Simulation summary

Crystal, System, experiment, Functional, EA [eV]
molybdite (MoO3), "two-dimensional crystal, N = 2 layers", MoO3 (Pnma): electron affinity = 6.4 eV, PBE+D2, 6.8